DFT results

Task: estimate the r2SCAN+U and HSE06 result for Na2MnSiO4 [Pc] (remark: signs depend on the cell's orientation).
Answer: piezoelectric modulus e11 -0.82 C m⁻², piezoelectric modulus e12 0.38 C m⁻², piezoelectric modulus e13 0.43 C m⁻², piezoelectric modulus e15 0.02 C m⁻², piezoelectric modulus e24 0.00 C m⁻² and piezoelectric modulus e26 0.30 C m⁻²